We ran r²SCAN ΔSCF on r²SCAN+rVV10 geometries on an F atom (bonded to Zr of the surface; one of 2 alike) of reacted XeF2 (split into Xe (with no bond to the surface) and 2 × F (on Zr)) on hydroxyl-covered monoclinic ZrO2(-111) with a bridging OH density of 4.5 × 10¹⁴ cm⁻² (coverage = 0.75/nm2) (remark: its lab check passed, but had no case like this; other products may be lower) and found that its core-level F 1s binding energy (from the vacuum level of the adsorbate-free surface, calibrated to one measured line) is 688.24 eV.

We ran optB88-vdW//rev-vdW-DF2 on CCO(a) → C2(a) + O(a) on the Mo(111) facet (remark: not checked against measurements) and found that its reaction energy (each species adsorbed separately) is -1.12 eV.

When one rhodium atom on an unsupported 1H-phase MoSe2 monolayer with one selenium vacancy on the upper side (adsorbed from below) is calculated with r²SCAN+rVV10, the Bader charge of Rh is 0.11 e, the Hirshfeld moment of Rh is 0.70 μB, the net spin moment is 1 μB, the shortest Rh-Se distance is 2.34 Å and the shortest Rh-Mo distance is 2.76 Å.

We ran PBEsol ΔSCF on r²SCAN+rVV10 geometries on a surface Al atom (bonded to 4 O, and to O of the adsorbate; 1.8 Å below the adsorbate-free surface's top heavy atom) beside reacted CF3COOH (split into C2F3O2 (on Al) and H (on O)) on am-Al2O3 with a surface OH concentration of 7.2 per nm² (coverage = 0.90/nm2) (remark: its lab check passed, but had no case like this; one small patch, and a learned potential made the glass; the surface is metastable, as it has a lower form; its calibration, in a metal, may not carry over; other products may be lower) and found that its core-level Al 2p3/2 binding energy (from the vacuum level of the adsorbate-free surface, calibrated to one measured line) is 79.42 eV.

We ran ωB97M-V//ωB97X-D3(BJ) on the TiCl2 + I channel of gas-phase TiCl2I dissociation (remark: not checked against measurements) and found that its bond dissociation energy at 0 K is 2.80 eV.

We ran RPBE//r²SCAN+rVV10 on the reaction SiH2Cl2(g) → SiH2Cl* + Cl* (dissociative adsorption) at the two atoms of one dimer (bare Ge and bare Ge) on chlorine-passivated (2×1) reconstruction of the germanium (001) surface, outside the reaction site (slab model with a 2.56 nm² lateral cell) (remark: r2SCAN+rVV10 missed its lab check on barriers) and found that its activation barrier (from the adsorbed state) is 0.67 eV, its transition-state energy (relative to the separated reactants) is 0.72 eV, its reverse barrier is 1.01 eV and its overall barrier (largest rise from any state to a later one) is 0.72 eV.

When Pca2₁ ZrO2 with 18.8% Sn on the cation sites (stress-free, one Zr26Sn6O64 SQS, homogeneous ferroelectric reversal along the tetragonal-mediated path) is calculated with HSE06 on r²SCAN+rVV10 geometries (remark: not checked against measurements), the switching barrier is 35.7 meV per formula unit.

When substitutional Bi in cubic diamond (C) is calculated with DD-RSH-CAM, the distance from the Bi atom to its nearest neighbour, C (charge +1) is 1.91 Å, the displacement of the Bi atom from the lattice site (charge +1) is 0.01 Å, the distance from the Bi atom to its nearest neighbour, C (charge 0) is 1.95 Å, the displacement of the Bi atom from the lattice site (charge 0) is 0.05 Å, the distance from the Bi atom to its nearest neighbour, C (charge -1) is 1.97 Å and the displacement of the Bi atom from the lattice site (charge -1) is 0.12 Å.

When interstitial Si at the Si core of the basal 30° Shockley partial in SiC in P6_3mc, hexagonal (4H polytype, Burgers vector 1/3⟨1-100⟩, line along ⟨11-20⟩, glide plane (0001), core structure: glide set, with its core atoms paired along the line, one defect per 12.3 Å of line) is calculated with DFT (r2SCAN) (remark: this method missed its lab check in Si), the binding energy to the dislocation (positive if they attract, Fermi level at mid-gap, charge +1 at the core and +2 in the bulk) is 2.10 eV, the binding energy to the dislocation (positive if they attract, charge +2) is 1.86 eV, the binding energy to the dislocation (positive if they attract, charge +1) is 2.91 eV and the binding energy to the dislocation (positive if they attract, charge 0) is 3.17 eV.

We ran HSE06//r²SCAN+rVV10 on the removal of one surface atom as H2O(g) on (111)-oriented bixbyite In2O3 hydroxylated to 3.4 bridging OH per nm² and then covered with 4.5 adsorbed HF per nm² (periodic surface cell, 1.78 nm² in area) (remark: not checked against measurements; a rebuilt layer, which a real surface needn't reach; an upper bound) and found that its removal energy (at the easiest site found, with any ligands taken from the surface) is 0.95 eV.

We ran r²SCAN + T-matrix and Boltzmann transport on Hf on Si's site in diamond cubic Si in Fd-3m (neutral, Hf relaxed off the site, 1e20 defects/cm³) (remark: this method missed its lab check) and found that its lattice thermal conductivity at 300 K (with only the defect's mass change) is 61.5 W/(m K) and its lattice thermal conductivity at 300 K (with only the defect's force-constant change) is 69.2 W/(m K).

When the reaction O-H* + O-AlMe2* → (O)2AlMe* + CH4 (later ligand exchange; following O-H* + AlMe3 → O-AlMe2* + CH4; the grafted Al is bonded to one O and one OH of the surface) on OH-covered a-SiO2 with 4.1 OH nm⁻² (slab model with a 1.45 nm² lateral cell) is calculated with ωB97M-V//r²SCAN+rVV10 (remark: not checked against measurements; one patch of a glass that a learned potential made), the reaction energy (to the separated products) is -0.67 eV, the reaction energy (to the adsorbed products, before desorption) is -1.04 eV and the desorption energy of the gaseous product is 0.37 eV.

We ran hybrid DFT (HSE06) on H interstitial defect in the vicinity of the orthorhombic Hf0.5Zr0.5O2(100)/a-Al2O3 interface (2.5 Å from interface 2 in a-Al2O3, bonded to 1 O for q = +1 and to 2 Al for q = -1) (remark: one site in one model; one charge is only metastable; this method missed its lab check) and found that its transition level above valence band of orthorhombic Hf0.5Zr0.5O2 (+1/0) is 6.07 eV, its transition level below conduction band of orthorhombic Hf0.5Zr0.5O2 (+1/0) is -0.50 eV, its transition level above valence band of amorphous Al2O3 (+1/0) is 5.68 eV and its transition level below conduction band of amorphous Al2O3 (+1/0) is -0.25 eV.

We ran DFT (r2SCAN) on cleavage through a sheet of V on Al sites in the (111) plane of Al in Fm-3m (3.63 V per nm² or 1 per 4 primitive cells of the plane, neutral cell, cut between atomic planes 2.30 Å apart, with V on the relaxed surface after cleaving) and found that its work function (of the face with V) is 4.14 eV.

We ran r²SCAN-D4//ωB97X-D3(BJ) on the reactant complex of the gas-phase abstraction Ru(dmbd)(CO)3 + NH2 → Ru(CH3C(CH2)C(CH2)CH2)(CO)3 + NH3 (doublet; dmbd: 2,3-dimethylbutadiene) (remark: not checked against measurements) and found that its enthalpy at 298 K relative to the separated reactants is -14.6 kJ/mol.

When an O atom (bonded to 2 Ga and 1 Zn at 1.83 to 1.99 Å) in InGaZnO4 (amorphous) (quenched structure 5, no defects) is calculated with LAK on r²SCAN geometries (remark: such values missed their lab check; a learned potential made the glass; the sign means little, as η is near 1), the quadrupole coupling C_Q of ¹⁷O is -5.37 MHz.

When Ge (Fd-3m) doped with 1.85 at.% substitutional In (8.1×10²⁰ cm⁻³) (periodic neutral impurities, r2SCAN lattice of the undoped host, spin-orbit coupling neglected, conduction band minimum taken at the L point) is calculated with TASK on r²SCAN geometries (remark: not checked against measurements), the Fermi level below the valence band edge (undoped host with as many holes in rigid bands) is 0.401 eV and the density of states at the Fermi level (undoped host with as many holes in rigid bands) is 3.4e+21 per eV per cm³.

We ran r²SCAN+rVV10 on rutile TiO2 with 2 Al for Ti and 1 O vacancy in 8 formula units (lowest arrangement found, (101) film clamped to the lattice of MoO2, space group P1) (remark: not checked against measurements) and found that its strain energy relative to the stress-free cell is 138.2 meV per formula unit, its mean in-plane stress (positive if tensile) is 12.3 GPa, its strain imposed on the film's plane through the basal lattice constant (positive if tensile) is 6.94 % and its strain imposed on the film's plane through lattice constant c (positive if tensile) is -5.85 %.

We ran DFT (r2SCAN) on Ce-substituted Pbca ZrO2 (antipolar orthorhombic), Ce/(all cations) = 6.25% (in-plane lattice fixed to the polar phase's (001) plane at 0% biaxial strain, most stable orientation of this phase, one Zr30Ce2O64 special quasirandom structure) (remark: not checked against measurements) and found that its energy relative to the polar Pca21 film is -4.5 meV per formula unit.

When aqueous-phase Si–N bond cleavage by H2O in the silicon nitride model cluster Si(NHSiH3)(NH2)2-NHSiH3 (extra explicit H2O: 3, medium: pure water, mechanism: associative) is calculated with r²SCAN-D4/SMD//B3LYP-D4 (remark: this method missed its lab check), the Gibbs energy of the product complex relative to the separated reactants (25 °C) is -41.1 kJ/mol.

When HCN* ⟶ CH* + N* at the Si-terminated (011) facet of RhSi (MnP structure type, lattice constants b < a < c) is calculated with harmonic transition-state theory on optB88-vdW//rev-vdW-DF2 (remark: the same calculation in rev-vdW-DF2 missed its lab check on barriers), the log10 of the forward rate constant in s⁻¹ (200 °C) is -11.0, the log10 of the forward rate constant in s⁻¹ (300 °C) is -6.8, the log10 of the forward rate constant in s⁻¹ (400 °C) is -3.9, the log10 of the backward rate constant in s⁻¹ (300 °C, per site at unit coverages) is 4.8 and the log10 of the reaction probability per collision from the gas (300 °C) is -15.2.

We ran RPBE//r²SCAN+rVV10 on the reaction MeSH → SMe* + H* (by S-H scission; MeSH = methanethiol) on pristine W(110) (1.13 nm² of surface per supercell) (remark: not checked against measurements) and found that its reaction energy (from the separated reactants to the adsorbed products) is -2.40 eV.

When the reaction C2H5* + H* → C2H6(g) (recombinative desorption) at an adatom and the nearest rest atom (N-C2H5 and Ga-H) on otherwise H-covered GaN(0001)-2×2 with N adatoms (1.05 nm² cell) is calculated with r²SCAN+rVV10 (remark: the reference surface relaxed to a lower form), the C-H distance at the transition state (a bond that the reaction forms) is 1.77 Å, the N-C distance at the transition state (a bond that the reaction breaks) is 3.64 Å, the Ga-H distance at the transition state (a bond that the reaction breaks) is 1.65 Å and the lower bound on the transition state's imaginary frequency is 506 cm-1.

We ran r²SCAN-D4//PBE0-D3(BJ) on the gas-phase reaction cyclo[CH(CH2CH3)CH2CH2CH2CH2CH2] → cyclo[CH2CH2CH2CH2CH2CH] + C2H5 and found that its reaction enthalpy at 298 K is 321.6 kJ/mol.

We ran r²SCAN+rVV10 on a free-standing ZrO2 slab (parent phase: tetragonal P42/nmc, orientation: (101), cation layers: 6) (Miller indices referred to a 3.6 × 3.6 × 5.2 Å cell, clean surfaces, 1 Sr substituting for Zr and 1 O vacancy per 45 Å² cell, dopants in the central layers) (remark: not checked against measurements; the doped film is only metastable; the k-mesh can miss a band edge) and found that its ionisation energy (face with the higher vacuum level) is 7.17 eV, its ionisation energy (face with the lower vacuum level) is 7.02 eV, its electron affinity (face with the higher vacuum level) is 2.84 eV, its electron affinity (face with the lower vacuum level) is 2.69 eV and its computed band gap (counting any surface states) is 4.33 eV.

We ran DFT (r2SCAN) on t-phase Hf0.25Zr0.75O2 (P42/nmc) with 12.5% Gd (cation-site basis) and 3.12% compensating O vacancies (O-site basis) (relaxed lattice parameters and positions (zero stress), one Zr21Hf7Gd4O62 SQS, no configurational averaging) (remark: not checked against measurements; the tetragonal cell is distorted, and is tetragonal only on average) and found that its shortest edge of the pseudocubic cell is 5.146 Å, its middle edge of the pseudocubic cell is 5.149 Å and its longest edge of the pseudocubic cell is 5.180 Å.

We ran r²SCAN-D4//ωB97X-D3(BJ) on the gas-phase EI fragmentation Ga(NCO) + e⁻ → [NCO]⁺ + Ga + 2e⁻ (remark: not checked against measurements) and found that its thermochemical threshold energy at 0 K is 16.31 eV.

We ran PBE0-D3(BJ) on the gas-phase reaction Ca(OtBu)2 → Ca(OtBu) + OtBu and found that its Ca-O distance to the leaving ligand in the reactant is 2.024 Å, its total Wiberg-Mayer bond order to the leaving ligand is 0.35, its relaxed force constant of the bond that breaks is 235 N/m, its Bader charge on the leaving ligand in the reactant is -0.82 e and its electronic dissociation energy to unrelaxed fragments is 397 kJ/mol.

We ran r²SCAN with HSE06 band edges on As on Ti's site in tetragonal BaTiO3 in P4mm (in the growth that favours it most, with chemical potentials relative to the elements of 0 eV for As and -5.33 eV for Ti) (remark: the perfect host is probably unstable at 0 K; not checked against measurements) and found that its formation energy with Fermi level at valence band top (charge +1) is -0.88 eV, its formation energy with Fermi level at valence band top (charge 0) is 2.08 eV, its formation energy with Fermi level at valence band top (charge -1) is 4.18 eV and its formation energy with Fermi level in mid gap is 0.78 eV.

We ran DFT (r2SCAN) on an O atom (bonded to 2 In and 2 Zn; 2.43 Å from the defect) at interstitial H (charge +1; as a hydroxyl; nearest metals Zn at 2.4 Å, Zn at 2.5 Å, In at 2.6 Å, In at 2.7 Å and In at 2.9 Å) in amorphous InZnO_x (In/Zn = 2/1) (remark: such values missed their lab check; a learned potential made the glass) and found that its quadrupole coupling C_Q of ¹⁷O is 3.80 MHz and its field-gradient asymmetry η is 0.69.

When a Zn atom (bonded to 4 O; 2.68 Å from the defect) at an O vacancy (charge +2; the missing O was bonded to 4 Zn; nearest metals Zn at 2.4 Å, Zn at 2.5 Å, Zn at 2.5 Å, Zn at 2.7 Å and Zn at 3.6 Å) in amorphous GaZnO_x (Ga/Zn = 1/5) is calculated with DFT (r2SCAN) (remark: such values missed their lab check; a learned potential made the glass), the quadrupole coupling C_Q of ⁶⁷Zn is 36.5 MHz and the field-gradient asymmetry η is 0.22.

We ran r²SCAN+rVV10 on a wurtzite ZnO(0001) slab prefluorinated with 5.6 bridge-site F/nm² and then modified by substituting 2 F for each of 2.8 O/nm² (periodic surface cell, 1.08 nm² in area) (remark: a rebuilt layer, which a real surface needn't reach; from a provisional projection; the polar slab has an unscreened field) and found that its mean F-Zn ICOHP (added F bonded to 4 Zn, with at least one of those over 0.6 Å above it) is -0.88 eV and its mean F-Zn bond order ICOBI (added F bonded to 4 Zn, with at least one of those over 0.6 Å above it) is 0.09.